DFT results

When the adsorbed product of the step NH2* → NH* + H* (earlier: NH2 is adsorbed alone) on bare Ru(0001) (coverage 0.99 per nm²) is calculated with r2SCAN on r2SCAN+rVV10 geometries (remark: the product may have lower forms), the electron work function (EWF) with adsorbate is 4.75 eV.
We ran r2SCAN on r2SCAN+rVV10 geometries on reacted SiMeCl3 (split into CH3Cl2Si (on Rh) and Cl (on Rh)) on bare Rh(111) (coverage 1.01 per nm²) (remark: other products may be lower) and found that its electron work function (EWF) with adsorbate is 4.63 eV.
We ran r2SCAN on r2SCAN+rVV10 geometries on intact adsorbed HCHO on bare Ir(111) surface (coverage 0.98 per nm²) (remark: at best metastable, as a reacted form is lower) and found that its electron work function (EWF) with adsorbate is 5.32 eV.
We ran r2SCAN on r2SCAN+rVV10 geometries on intact adsorbed HfF4 on bare Cu(111) surface (coverage 1.14 per nm²) and found that its electron work function (EWF) with adsorbate is 5.69 eV.
We ran r2SCAN on r2SCAN+rVV10 geometries on reacted trisilylamine (split into H7NSi3 (on Al and Ni) and 2 × H (on Ni)) on bare NiAl(110) (coverage 1.08 per nm²) (remark: other products may be lower) and found that its electron work function (EWF) with adsorbate is 4.29 eV.
When reacted SiH2 (split into SiH (on Ru) and H (on Ru)) on clean RuAl(110) surface (coverage 1.00 per nm²) is calculated with r2SCAN on r2SCAN+rVV10 geometries (remark: other products may be lower), the electron work function (EWF) with adsorbate is 4.64 eV.
When intact adsorbed O2 on clean TiN(100) surface (coverage 0.86 per nm²) is calculated with r2SCAN on r2SCAN+rVV10 geometries, the electron work function (EWF) with adsorbate is 3.52 eV.
When intact adsorbed HNMe2 on clean C54 TiSi2(001) surface (coverage 0.64 per nm²) is calculated with r2SCAN on r2SCAN+rVV10 geometries (remark: the thin slab distorts; the surface is metastable, as it has a lower form), the electron work function (EWF) with adsorbate is 3.24 eV.
When intact adsorbed 3-hexyne on 0.5 ML O(3-fold hollow)/Mo(110)-(2×1) (coverage 0.89 per nm²) is calculated with r2SCAN on r2SCAN+rVV10 geometries (remark: a bond of the surface opens), the electron work function (EWF) with adsorbate is 4.53 eV.
We ran r2SCAN on r2SCAN+rVV10 geometries on reacted AlEt3 (split into C2H5Al (on W) and 2 × C2H5 (on W)) on bare W(110) (coverage 0.88 per nm²) (remark: other products may be lower) and found that its electron work function (EWF) with adsorbate is 3.87 eV.
When intact adsorbed WF6 on bare, unpassivated NiSi(010) (space group No. 62, Pnma setting, b shortest) (coverage 0.89 per nm²) is calculated with r2SCAN on r2SCAN+rVV10 geometries (remark: the thin slab distorts; the surface is metastable, as it has a lower form; partly dissociated, with a bond stretched by over 18%; at best metastable, as a reacted form is lower), the electron work function (EWF) with adsorbate is 5.22 eV.
When intact adsorbed AlMe3 on (111)-oriented CoSi2 with a bare surface ending in the atomic planes Si, Co, Si (coverage 0.91 per nm²) is calculated with r2SCAN on r2SCAN+rVV10 geometries (remark: at best metastable, as a reacted form is lower), the electron work function (EWF) with adsorbate is 4.92 eV.